Computed values

Within HSE06 hybrid DFT, intermetallic MnAu2Ga in Fm-3m (uniaxially strained by -1.2% along [110]) (remark: doubtful: the k-mesh, or the interpolation on it, may be too coarse) is found to have a strain energy Es of 0.009 meV atom⁻¹ and a uniaxial stress (tension positive) of -0.246 GPa.
Within DFT (PBEsol), Cd4ZnS5 in R3m is found to have a hole effective mass mh* harmonically averaged over directions of 0.306 m_0.
Within vdW-DF3-opt2, magnesium aluminum selenide (MgAl2Se4) in I-4 is found to have a calculated smallest direct gap of 2.599 eV.
β-AgMgSb in P4/nmm was studied in HISS, where its electronic density of states near the Fermi level (within about 0.4 eV) equals 0.227 states/eV per atom.
Within PET-OMAD-S (machine-learned potential), Li2YSbTe4 in P2/m is found to have a bulk elastic modulus of 34 GPa.
Within r2SCAN meta-GGA, GeSb2Se2Te2 in R-3m ((10-10) in-plane biaxial strain of +2%) (remark: without LO-TO splitting) is found to have a top zone-centre optical mode of 174 cm⁻¹.
Within rVV10, scandium gallium telluride (ScGaTe3) in Cmc2_1 (remark: without LO-TO splitting) is found to have a top zone-centre optical mode of 230 cm⁻¹.
Within MACE-MPA-0 (machine-learned potential), scandium nickel antimonide (Sc2NiSb) in Amm2 is found to have a wavenumber of the lowest-lying optical phonon at the Brillouin zone centre (negative if imaginary) of 93.40 cm⁻¹.
indium gallium phosphide (InGa5P6) in R3 was studied in PET-OMat-S (machine-learned potential), where its wavenumber of the lowest-lying optical phonon at the Brillouin zone centre (negative if imaginary) equals 68.19 cm⁻¹.
calcium gold nitride (Ca2AuN) in R3m was studied in HSE06 hybrid DFT (remark: doubtful: it includes the strain energy of another functional's geometry), where its ΔHf equals -0.7 eV per atom.
Within HSE06 hybrid DFT, Mo2H in I41/amd is found to have a calculated energy gap of 0.0 eV.
Within DD-RSH-CAM, cesium strontium mercury chloride (Cs2SrHgCl6) in Fm-3m is found to have a calculated energy gap of 5.9 eV.
Within HSE06 hybrid DFT, potassium aluminum gallium sulfide (K2AlGaS4) in C2 is found to have a calculated energy gap of 4.4 eV.
Within SevenNet-0 (machine-learned potential), barium orthogermanate (Ba2GeO4) in Pnma is found to have a mean atomic volume of 18 Å³ per atom.
AsNbSi3Ta in Cm was studied in r2SCAN meta-GGA, where its Si-site bond distance averaged over the first neighbor shell equals 2.693 angstrom.
Within HSE06 hybrid DFT, hafnium nickel phosphide (HfNiP) in P-6m2 is found to have an electronic density of states near the Fermi level (within about 0.2 eV) of 0.426 states/eV per atom and an average vF of 5.314 10⁵ m/s.